Crystal, Space group, Method, Remark, Result
LaPd9Zn3, C2/m, r²SCAN, -, field gradient Vzz (La) -1.67 ×10²¹ V/m²; field gradient's asymmetry (La) 0.02; quadrupole coupling size (La) 8.31 MHz; highest NQR line (La) 1.78 MHz
AgGaSnSe4, I-4, r²SCAN+rVV10, -, "electrons per atom (filled shells, Ag 4d) 9.8; band centre from the valence band top (filled shells, Ag 4d) -2.96 eV; electrons per atom (filled shells, Ga 4s) 1.0; band centre from the valence band top (filled shells, Ga 4s) -7.27 eV; electrons per atom (filled shells, Ga 4p) 1.8; electrons per atom (filled shells, Sn 5s) 1.3"
TmZn2, Imma, r²SCAN, "metallic, and in good metals electrons carry most of the heat", bulk over shear modulus 1.55; longitudinal sound speed 4.09 km/s; transverse sound speed 2.41 km/s; mean sound speed 2.67 km/s; Debye temperature 298 K; minimum lattice thermal conductivity 0.70 W/(m K)
C12H9O3PSe, R3c, r²SCAN+rVV10, -, calculated least direct gap 3.40 eV
Pt2AuAl, P4/mmm, r²SCAN, -, colour CIELAB (L*) 83; colour CIELAB (a*) 0.00; colour CIELAB (b*) 11; colour CIELAB (C*) 11
ZrPt2Zn3, P6/mmm, r²SCAN, -, wavelength (dip in reflectance) 540 nm; reflectance (dip in reflectance) 49 %
Bi3(Se2O5)(SeO3)3F, P21, r²SCAN, -, bulk modulus 31 GPa
Ba9In3N2, P63/mmc, r²SCAN, -, states at the Fermi level per eV per atom of its element (Ba 5d) 0.44; states at the Fermi level per eV per atom of its element (In 5s) 0.013; states at the Fermi level per eV per atom of its element (In 5p) 1.31; states at the Fermi level per eV per atom of its element (N 2p) 0.11
Sc7Pt2Se2, Imm2, r²SCAN, "metallic, and in good metals electrons carry most of the heat", bulk over shear modulus 2.15; longitudinal sound speed 4.80 km/s; transverse sound speed 2.57 km/s; mean sound speed 2.87 km/s; Debye temperature 312 K; minimum lattice thermal conductivity 0.73 W/(m K)
SrMg4ZnIn2, R-3m, r²SCAN, -, interband ε2 (0.5 eV) 70; interband ε2 (0.75 eV) 59; interband ε2 (1 eV) 61; interband ε2 (1.25 eV) 60; interband ε2 (1.5 eV) 51; interband ε2 (2 eV) 28
Y6Al2Bi, Immm, r²SCAN, -, mean Bader charge (Y) 1.04 e; mean Bader charge (Al) -2.11 e; mean Bader charge (Bi) -2.04 e
LaSc8, I4/mmm, r²SCAN, -, states at the Fermi level 1.16 per eV per atom
FrPH, P1, r²SCAN+rVV10, -, energy above hull 4 meV/atom; density 4.30 g/cm³; formation energy with spin-orbit coupling -0.397 eV/atom
CrNi5As, P4/mmm, r²SCAN, -, plasma frequency 3.07 eV; rms Fermi velocity 2.05 ×10⁵ m/s; resistivity times mean free path 13.9 ×10⁻¹⁶ Ω m²; lowest plasma frequency 3.00 eV; highest plasma frequency 3.22 eV; resistivity times mean free path along best axis 13.7 ×10⁻¹⁶ Ω m²
Sr4Nb2O9, P1, r²SCAN shifted to the HSE06 gap, -, onset of direct absorption at 1 per μm 3.99 eV; calculated onset above band gap 0.68 eV; onset of direct absorption at 10 per μm 4.99 eV; direct absorption at 589 nm 0.00 per μm; efficiency of an ideal solar cell 0.5 μm thick by direct absorption 0.5 %
ScVRu2, P4/mmm, r²SCAN, -, permittivity at 633 nm (ε1) 16; permittivity at 633 nm (ε2) 40
UPuRuPd, F-43m, r²SCAN, -, "electrons per atom (filled shells, Pu 5f) 5.4; band centre from the Fermi level (filled shells, Pu 5f) -1.22 eV; electrons per atom (filled shells, Ru 4d) 7.1; band centre from the Fermi level (filled shells, Ru 4d) -2.35 eV; electrons per atom (filled shells, Pd 4d) 9.0; band centre from the Fermi level (filled shells, Pd 4d) -3.84 eV"
Y6ScZn2, C2/m, r²SCAN, -, nearest neighbours (Sc–Zn) 2.93 Å; nearest neighbours (Y–Zn) 3.00 Å
Cs2Mg3SiAs4, C222, r²SCAN+rVV10, -, calculated band gap 1.5 eV
spinel NiFe2S4, -, r²SCAN, -, largest spin moment within a sphere 1.79 μB; best other order less best altermagnet -13 meV per magnetic atom
RhSnIrO6, P4_2nm, r²SCAN, -, volume 11 Å³ per atom
Tb(SO4)F·H2O, P2_1/c, r²SCAN, -, "electrons per atom (filled shells, O 2p) 4.9; band centre from the valence band top (filled shells, O 2p) -2.77 eV; electrons per atom (filled shells, F 2p) 5.6; band centre from the valence band top (filled shells, F 2p) -2.18 eV"
Na3MnCr2S6, C2/m, r²SCAN, -, nearest neighbours (Cr–S) 2.42 Å; nearest neighbours (Mn–S) 2.42 Å; nearest neighbours (Na–S) 2.74 Å
Pt6InSn, P4/mmm, r²SCAN, -, plasma frequency 2.89 eV; rms Fermi velocity 3.12 ×10⁵ m/s; resistivity times mean free path 19.5 ×10⁻¹⁶ Ω m²; lowest plasma frequency 2.86 eV; highest plasma frequency 2.90 eV; resistivity times mean free path along best axis 19.3 ×10⁻¹⁶ Ω m²